Ni (Fm3̄m, cubic), isolated 2.2 nm thick (111) slab, 11-atomic-layer-thick film; r2SCAN on rescaled PBEsol geometries; electronic density of states at the Fermi energy, N(E_F) 1.12 states/(eV atom)
RuAl (Pm-3m), randomly placed Pt atoms on Ru sites, 2.8 per 100 lattice sites, or 6% of the Ru sites; LDA on PBEsol geometries; electronic density of states at the Fermi energy, N(E_F) 0.75 states/(eV atom)
Rh (Fm3̄m, cubic), random substitution of rhodium by titanium, concentration of 2.9 per 100 host sites; DFT-PBEsol; electronic density of states at the Fermi energy, N(E_F) 1.2 states/(eV atom)
AlNi (Pm3̄m, cubic), random substitution of aluminum by gallium, Al-site fraction 50%, overall site fraction 25.0/100; LDA on PBEsol geometries; electronic density of states at the Fermi energy, N(E_F) 0.38 states/(eV atom)
AlSc (Pm3̄m, cubic), isolated 1.86 nm thick (100) slab, 11 atomic planes, top and bottom surfaces terminated by aluminum; RPBE on rescaled r2SCAN geometries; electronic density of states at the Fermi energy, N(E_F) 0.440 states/(eV atom)
W (Im-3m), randomly placed Ge atoms on W sites, 3.0 per 100 lattice sites; r2SCAN on PBEsol geometries; electronic density of states at the Fermi energy, N(E_F) 0.38 states/(eV atom)
Ta₂N (P3̄m1, trigonal), random substitution of tantalum by ruthenium, Ta-site fraction 18%, overall site fraction 12.1/100; LDA on PBEsol geometries; electronic density of states at the Fermi energy, N(E_F) 0.44 states/(eV atom)
Nb3Al (Pm-3n), free-standing 0.45 nm diameter [111] nanowire, 8 atoms per repeat, as Al2Nb6; DFT-r2SCAN (remark: partly reconstructed from the ideal cut; magnetic here, unlike the bulk, perhaps spuriously; functionals differ widely on its moments; another spin state competes; another spin state is nearly tied, and may conduct very differently); N(E_F) (with broadening, E_F within the gap) 0.0340 states/(eV atom)
MoSi₂ (I4/mmm, tetragonal), isolated 1.19 nm thick (101) slab, 12 atomic layers thick, terminated on each side by Si 0.99 Å above the next Mo plane before relaxation, ordered top-side N adsorption at 7.4×10¹⁴ atoms/cm²; DFT-r2SCAN (remark: partly reconstructed from the ideal cut); electronic density of states D(E_F) per atom of the conducting material 0.397 states/(eV atom)
Al₃Pd₂ (P3̄m1, trigonal), isolated 1.48 nm thick (112̄0) slab, 7-atomic-layer-thick film; DFT-r2SCAN; electronic density of states at the Fermi energy, N(E_F) 0.339 states/(eV atom)
TiSi₂ (Fddd, orthorhombic), random substitution of titanium by iridium, Ti-site fraction 9%, overall site fraction 2.9/100; r2SCAN on PBEsol geometries; electronic density of states at the Fermi energy, N(E_F) 0.31 states/(eV atom)